Within DFT-LDA, MgSrCu2 (P6_3/mmc) is found to have a cell volume per atom of 21.2 Å^3/atom. Within BEEF-vdW, AgCaAsS4 (I-4) is found to have a cell volume per atom of 26.5 Å^3/atom.